DFT (r2SCAN) gives Ag5Zn2Ga5 (C2/m) a color coordinate L* of 90, a colour parameter a* of 0.00, a colour coordinate b* of 2 and a chroma in the CIE L*a*b* colour space of 2. DFT (r2SCAN) predicts that ZnCo₂La (No. 160) has a color coordinate L* of 79, a colour parameter a* of -1, a colour coordinate b* of 1 and a chroma in the CIE L*a*b* colour space of 1. DFT (r2SCAN) gives TaMgBa₂O₆ (No. 225) a color coordinate L* of 33, a colour parameter a* of -4, a colour coordinate b* of -6 and a chroma in the CIE L*a*b* colour space of 8. DFT (r2SCAN) predicts that Rh₄ZrMg₃ (No. 123) has a color coordinate L* of 79, a colour parameter a* of 0.00, a colour coordinate b* of 4 and a chroma in the CIE L*a*b* colour space of 4. DFT (r2SCAN) gives ordered Hg₀.₂₅Cd₀.₇₅O (No. 31) a color coordinate L* of 46, a colour parameter a* of 1, a colour coordinate b* of 2 and a chroma in the CIE L*a*b* colour space of 2. r²SCAN+rVV10 gives Ba₅O₄ (No. 87) a color coordinate L* of 43, a colour parameter a* of 16, a colour coordinate b* of 1 and a chroma in the CIE L*a*b* colour space of 16. DFT (r2SCAN) gives NbHf₅Si₄ (No. 83) a color coordinate L* of 75, a colour parameter a* of 0.00, a colour coordinate b* of 4 and a chroma in the CIE L*a*b* colour space of 4. DFT (r2SCAN) predicts that ordered Hf₀.₇₅Zr₀.₂₅Al₂ (No. 160) has a color coordinate L* of 82, a colour parameter a* of -1, a colour coordinate b* of 1 and a chroma in the CIE L*a*b* colour space of 1.